{"compound": "Cu6Au5Ga", "space_group": "Cmmm, #65", "method": "r2SCAN meta-GGA", "nearest neighbours (Cu–Au) [Å]": 2.64, "nearest neighbours (Cu–Ga) [Å]": 2.65}
{"compound": "Sr2P7Cl", "space_group": "C2/c, #15", "method": "r2SCAN+rVV10", "nearest neighbours (P–P) [Å]": 2.14, "nearest neighbours (Sr–Cl) [Å]": 2.92, "nearest neighbours (Sr–P) [Å]": 3.07}
{"compound": "TiCu4ZnAl2", "space_group": "P4/mmm, #123", "method": "r2SCAN meta-GGA", "nearest neighbours (Cu–Al) [Å]": 2.55, "nearest neighbours (Cu–Zn) [Å]": 2.55, "nearest neighbours (Ti–Cu) [Å]": 2.63}
{"compound": "Bi2OsO6", "space_group": "P-1, #2", "method": "r2SCAN meta-GGA", "nearest neighbours (Os–O) [Å]": 1.88, "nearest neighbours (Bi–O) [Å]": 2.22}